Simulation summary

| crystal | case | theory | remark | electron affinity [eV] |
|---|---|---|---|---|
| SnCl₂ (stannous chloride) | 2D sheet, in the PbCl₂ lattice | DFT-PBEsol | - | 4.45 |
| CaHBr (calcium hydride bromide) | 2D sheet | PBE+SOC | - | 2.58 |
| GeAsSe | sheet | r²SCAN+rVV10 | - | 3.72 |
| BiSb₃Se₃Te₃ | 2D sheet, uniaxially strained in-plane by +1%, normal to a shortest lattice vector | DFT-PBEsol | doubtful | 4.80 |
| MoS₂ (molybdenum disulfide) | 2D sheet, +2% uniaxial strain along the shortest lattice vector, other dimensions fixed | PBE+SOC | - | 4.47 |
| ZrSeTe | 2D sheet | DFT (LDA) | doubtful | 5.39 |
| AlBN₂ | 2D sheet | DFT (LDA) | - | 1.58 |
| BaPbSn2F8 | sheet, -1.5% biaxial strain in its plane | hybrid DFT (HSE06) | - | 1.38 |